Q: What does HSE06 give for AlZn2Ti5 (space group I4/mmm, #139) (remark: without LO-TO splitting)?
A: The ω_max(Γ) is 326 1/cm.

Task: estimate the PET-OMat-S (machine-learned potential) result for Ba2SbTaO6 (space group R-3, #148) (6 GPa).
Answer: volume 15 Å^3/atom

Task: estimate the PBEsol result for Al2In3N4As (space group Imm2, #44) (under biaxial strain of +1.6% in the (001) plane, other dimensions fixed).
Answer: mean density of states in a window of roughly ±0.2 eV centred on E_F 0.084 states/eV per atom, E_strained − E_unstrained 6.345 meV atom⁻¹ and average in-plane stress (tensile positive) 4.183 GPa

Q: What does PBEsol give for NaSbO3 (space group Cmcm, #63) (uniaxial strain ∥ [010]: -2%)?
A: The direction-averaged hole mass m_h (harmonic mean) is 1.400 m0, the E_strained − E_unstrained is 4.259 meV atom⁻¹ and the longitudinal stress in uniaxial tension (+) or compression (−) is -5.742 GPa.

Q: What does r²SCAN+D4 give for MgZnSiAl2 (space group I4mm) (+1% uniaxial strain along [110])?
A: The mean density of states in a window of roughly ±0.2 eV centred on E_F is 0.291 states/eV per atom, the E_strained − E_unstrained is 0.342 meV atom⁻¹ and the longitudinal stress in uniaxial tension (+) or compression (−) is 0.690 GPa.

Task: estimate the r²SCAN-L result for LiIn7 (space group Fm-3m) (remark: doubtful: it includes the strain energy of another functional's geometry).
Answer: formation energy -0.1 eV per atom

Task: estimate the PBEsol result for Bi2MgO6 (space group P4_2/mnm, #136) (biaxial ε_∥ = +2%, (001) plane).
Answer: volume 13 Å^3/atom

Task: estimate the HSE06 result for Ga2Ag6Ca (space group P4/mmm, #123).
Answer: formation energy -0.2 eV per atom

Q: What does HSE06 give for Cu4NiU (space group F-43m, #216) (remark: doubtful)?
A: The effective mass of electrons is 4.86 m0.

Q: What does SevenNet-0 (machine-learned potential) give for ScV2O6 (space group C2/m)?
A: The B_0 is 82 GPa.

Task: estimate the r2SCAN result for BaCaBi (space group P4/nmm).
Answer: volume 39 Å^3/atom

Task: estimate the PET-OMat-S (machine-learned potential) result for TaAuCu (space group P4/nmm).
Answer: lowest zone-center optical phonon frequency (negative if imaginary) 35.50 1/cm

Q: What does SevenNet-l3i5 (machine-learned potential) give for Bi2NbTaP2 (space group Pm, #6) (remark: doubtful: it relaxed to a cell whose proportions differ from the given one's by over 8%; without LO-TO splitting)?
A: The ω_max(Γ) is 361 1/cm.

Task: estimate the SevenNet-l3i5 (machine-learned potential) result for Al2NiRu4Ti (space group R-3m, #166).
Answer: stiffness matrix element C44 60.44 GPa, ν (Hill average) 0.380, polycrystalline longitudinal sound velocity 6.048 km/s, speed of sound (shear waves, polycrystal) 2.657 km/s and θ_D from the mean sound velocity 373.7 K

Task: estimate the r2SCAN result for Ti4N5 (space group C2/m) (on the lattice of Zr4N5).
Answer: mean density of states in a window of roughly ±0.2 eV centred on E_F 0.353 states/eV per atom

Q: What does PET-OMat-S (machine-learned potential) give for CuAlBaTe2Se (space group Cmc2_1, #36) (remark: without LO-TO splitting)?
A: The ω_max(Γ) is 261 1/cm.